CrB-type YbSi; DFT-r2SCAN; unscreened plasma energy of free electrons: 2.68 eV; least unscreened plasma energy over polarisations: 2.22 eV; lowest plasmon: 14.43 eV; sunlight absorbed by an opaque piece: 55 %; daylight through a 10 nm film: 37 %; width of hyperbolic range: 0.00 eV
LaIr$_{4}$Si$_{2}$ in P4$_{2}$/mnm, #136; DFT-r2SCAN; unscreened plasma energy of free electrons: 3.59 eV; least unscreened plasma energy over polarisations: 2.90 eV; lowest plasmon: 16.24 eV; sunlight absorbed by an opaque piece: 46 %; daylight through a 10 nm film: 17 %; width of hyperbolic range: 0.00 eV
SrBiSb in P2$_{1}$/m, #11; r2SCAN+rVV10; unscreened plasma energy of free electrons: 1.72 eV; least unscreened plasma energy over polarisations: 0.88 eV; lowest plasmon: 12.87 eV; plasmonic quality −ε1/ε2 at 633 nm: 0.15; sunlight absorbed by an opaque piece: 45 %; daylight through a 10 nm film: 27 %
ZrNi5P2 in Immm; DFT-r2SCAN; unscreened plasma energy of free electrons: 3.23 eV; least unscreened plasma energy over polarisations: 3.03 eV; lowest plasmon: 19.61 eV; plasmonic quality −ε1/ε2 at 633 nm: 0.11; sunlight absorbed by an opaque piece: 45 %; daylight through a 10 nm film: 30 %
Ta4AuSiC2 in P-6m2; DFT-r2SCAN; unscreened plasma energy of free electrons: 3.68 eV; least unscreened plasma energy over polarisations: 2.87 eV; lowest plasmon: 20.13 eV; plasmonic quality −ε1/ε2 at 633 nm: 0.02; sunlight absorbed by an opaque piece: 43 %; daylight through a 10 nm film: 23 %
BaAg$_{2}$In$_{2}$ in I4/mmm, #139; DFT-r2SCAN; unscreened plasma energy of free electrons: 4.30 eV; least unscreened plasma energy over polarisations: 4.11 eV; lowest plasmon: 9.45 eV; plasmonic quality −ε1/ε2 at 633 nm: 0.60; sunlight absorbed by an opaque piece: 36 %; daylight through a 10 nm film: 31 %
Ca$_{3}$Ga$_{4}$ in Immm, #71; DFT-r2SCAN; unscreened plasma energy of free electrons: 3.53 eV; least unscreened plasma energy over polarisations: 2.24 eV; lowest plasmon: 12.52 eV; plasmonic quality −ε1/ε2 at 633 nm: 0.04; sunlight absorbed by an opaque piece: 48 %; daylight through a 10 nm film: 29 %
Zr$_{2}$C in P4$_{2}$/mnm, #136; DFT-r2SCAN; unscreened plasma energy of free electrons: 3.96 eV; least unscreened plasma energy over polarisations: 3.74 eV; lowest plasmon: 16.92 eV; sunlight absorbed by an opaque piece: 53 %; daylight through a 10 nm film: 36 %; width of hyperbolic range: 0.00 eV
CaY$_{2}$Pd$_{4}$Ga$_{2}$ in C2/m, #12; DFT-r2SCAN; unscreened plasma energy of free electrons: 3.90 eV; least unscreened plasma energy over polarisations: 2.85 eV; lowest plasmon: 11.92 eV; plasmonic quality −ε1/ε2 at 633 nm: 0.73; sunlight absorbed by an opaque piece: 37 %; daylight through a 10 nm film: 43 %
MnZr$_{2}$N$_{3}$ in Immm, #71; DFT-r2SCAN; unscreened plasma energy of free electrons: 3.11 eV; lowest plasmon: 13.78 eV; sunlight absorbed by an opaque piece: 58 %; daylight through a 10 nm film: 34 %; mean interband ε2 from 800 to 2500 nm: 13
Y$_{6}$AsSe$_{5}$ in C2/m, #12; DFT-r2SCAN; unscreened plasma energy of free electrons: 4.47 eV; least unscreened plasma energy over polarisations: 4.07 eV; lowest plasmon: 2.34 eV; width of clear window above plasmon: 0.00 eV; plasmonic quality −ε1/ε2 at 633 nm: 1.7; sunlight absorbed by an opaque piece: 37 %
Sr$_{2}$MgAg$_{3}$ in Fmmm, #69; DFT-r2SCAN; unscreened plasma energy of free electrons: 5.04 eV; least unscreened plasma energy over polarisations: 4.27 eV; lowest plasmon: 4.21 eV; width of clear window above plasmon: 0.00 eV; plasmonic quality −ε1/ε2 at 633 nm: 1.1; sunlight absorbed by an opaque piece: 28 %
Cu3Au-type TiPt$_{3}$; DFT-r2SCAN; unscreened plasma energy of free electrons: 2.60 eV; lowest plasmon: 21.89 eV; sunlight absorbed by an opaque piece: 40 %; daylight through a 10 nm film: 9 %; mean interband ε2 from 800 to 2500 nm: 31
Y3RhPt2Zn3 in P-62m; DFT-r2SCAN; unscreened plasma energy of free electrons: 3.58 eV; least unscreened plasma energy over polarisations: 3.25 eV; lowest plasmon: 13.81 eV; plasmonic quality −ε1/ε2 at 633 nm: 0.62; sunlight absorbed by an opaque piece: 38 %; daylight through a 10 nm film: 37 %
Lu4B3C4 in P-1; DFT-r2SCAN; unscreened plasma energy of free electrons: 3.52 eV; least unscreened plasma energy over polarisations: 2.24 eV; lowest plasmon: 18.86 eV; sunlight absorbed by an opaque piece: 59 %; daylight through a 10 nm film: 46 %; width of hyperbolic range: 0.00 eV
La$_{6}$As$_{5}$Te in C2/m, #12; r2SCAN+rVV10; unscreened plasma energy of free electrons: 2.77 eV; lowest plasmon: 0.85 eV; width of clear window above plasmon: 0.51 eV; sunlight absorbed by an opaque piece: 66 %; daylight through a 10 nm film: 46 %; width of hyperbolic range: 0.00 eV
GeNbTe in P4/nmm, #129; r2SCAN+rVV10; unscreened plasma energy of free electrons: 3.27 eV; least unscreened plasma energy over polarisations: 1.52 eV; lowest plasmon: 18.51 eV; sunlight absorbed by an opaque piece: 57 %; daylight through a 10 nm film: 27 %; width of hyperbolic range: 0.00 eV
LaMg$_{9}$Pt$_{2}$ in I4$_{1}$/amd, #141; DFT-r2SCAN; unscreened plasma energy of free electrons: 2.89 eV; least unscreened plasma energy over polarisations: 2.57 eV; lowest plasmon: 11.06 eV; plasmonic quality −ε1/ε2 at 633 nm: 0.88; sunlight absorbed by an opaque piece: 30 %; daylight through a 10 nm film: 30 %
Cu7Ag in C2/m; DFT-r2SCAN; unscreened plasma energy of free electrons: 8.71 eV; plasmonic quality −ε1/ε2 at 633 nm: 1.4; sunlight absorbed by an opaque piece: 18 %; daylight through a 10 nm film: 41 %; mean interband ε2 from 800 to 2500 nm: 2.5
Pd$_{2}$Cu$_{2}$P in Ccc2, #37; DFT-r2SCAN; unscreened plasma energy of free electrons: 3.30 eV; least unscreened plasma energy over polarisations: 2.31 eV; lowest plasmon: 16.83 eV; sunlight absorbed by an opaque piece: 48 %; daylight through a 10 nm film: 25 %; width of hyperbolic range: 0.00 eV
NbRh2Zn in Pmmn; DFT-r2SCAN; unscreened plasma energy of free electrons: 4.26 eV; least unscreened plasma energy over polarisations: 3.30 eV; lowest plasmon: 14.29 eV; sunlight absorbed by an opaque piece: 41 %; daylight through a 10 nm film: 14 %; width of hyperbolic range: 0.00 eV
BaAgGa$_{11}$ in C2/m, #12; DFT-r2SCAN; unscreened plasma energy of free electrons: 5.93 eV; least unscreened plasma energy over polarisations: 5.17 eV; lowest plasmon: 12.56 eV; plasmonic quality −ε1/ε2 at 633 nm: 0.97; sunlight absorbed by an opaque piece: 19 %; daylight through a 10 nm film: 10 %
Sr$_{2}$Rh$_{3}$PdBi$_{4}$ in P$\bar{4}$m2, #115; r2SCAN+rVV10; unscreened plasma energy of free electrons: 4.03 eV; least unscreened plasma energy over polarisations: 2.63 eV; lowest plasmon: 10.77 eV; plasmonic quality −ε1/ε2 at 633 nm: 0.37; sunlight absorbed by an opaque piece: 42 %; daylight through a 10 nm film: 47 %
Pt4Sb in Imma; DFT-r2SCAN; unscreened plasma energy of free electrons: 3.42 eV; least unscreened plasma energy over polarisations: 2.87 eV; lowest plasmon: 13.49 eV; plasmonic quality −ε1/ε2 at 633 nm: 0.06; sunlight absorbed by an opaque piece: 38 %; daylight through a 10 nm film: 15 %
HfPt$_{4}$Al$_{3}$ in R$\bar{3}$m, #166; DFT-r2SCAN; unscreened plasma energy of free electrons: 4.91 eV; least unscreened plasma energy over polarisations: 4.28 eV; lowest plasmon: 20.46 eV; plasmonic quality −ε1/ε2 at 633 nm: 0.56; sunlight absorbed by an opaque piece: 37 %; daylight through a 10 nm film: 29 %
ZrCoNiIn in F$\bar{4}$3m, #216; DFT-r2SCAN; unscreened plasma energy of free electrons: 3.26 eV; lowest plasmon: 14.16 eV; plasmonic quality −ε1/ε2 at 633 nm: 0.10; sunlight absorbed by an opaque piece: 51 %; daylight through a 10 nm film: 31 %; mean interband ε2 from 800 to 2500 nm: 15
Y$_{6}$Ru$_{5}$Rh in Immm, #71; DFT-r2SCAN; unscreened plasma energy of free electrons: 5.85 eV; least unscreened plasma energy over polarisations: 5.44 eV; lowest plasmon: 11.58 eV; plasmonic quality −ε1/ε2 at 633 nm: 0.20; sunlight absorbed by an opaque piece: 40 %; daylight through a 10 nm film: 40 %
Sr2MgAu4Si3 in P-4m2; DFT-r2SCAN; unscreened plasma energy of free electrons: 4.98 eV; least unscreened plasma energy over polarisations: 4.90 eV; lowest plasmon: 13.18 eV; plasmonic quality −ε1/ε2 at 633 nm: 0.07; sunlight absorbed by an opaque piece: 41 %; daylight through a 10 nm film: 32 %
YNi$_{4}$Cd in F$\bar{4}$3m, #216; DFT-r2SCAN; unscreened plasma energy of free electrons: 3.39 eV; lowest plasmon: 8.78 eV; plasmonic quality −ε1/ε2 at 633 nm: 0.66; sunlight absorbed by an opaque piece: 37 %; daylight through a 10 nm film: 30 %; mean interband ε2 from 800 to 2500 nm: 52
Ba$_{3}$GaSb$_{2}$O$_{9}$ in P$\bar{3}$m1, #164; DFT-r2SCAN; unscreened plasma energy of free electrons: 2.90 eV; least unscreened plasma energy over polarisations: 1.85 eV; lowest plasmon: 1.55 eV; interband onset: 4.55 eV; width of clear window above plasmon: 3.01 eV; sunlight absorbed by an opaque piece: 68 %
Sr$_{2}$Pd$_{4}$In$_{3}$Ga in P$\bar{4}$m2, #115; DFT-r2SCAN; unscreened plasma energy of free electrons: 4.72 eV; least unscreened plasma energy over polarisations: 3.27 eV; lowest plasmon: 10.58 eV; plasmonic quality −ε1/ε2 at 633 nm: 1.4; sunlight absorbed by an opaque piece: 29 %; daylight through a 10 nm film: 43 %
TiVS$_{2}$ in Pmma, #51; DFT-r2SCAN; unscreened plasma energy of free electrons: 1.64 eV; least unscreened plasma energy over polarisations: 1.47 eV; lowest plasmon: 20.91 eV; sunlight absorbed by an opaque piece: 58 %; daylight through a 10 nm film: 39 %; width of hyperbolic range: 0.00 eV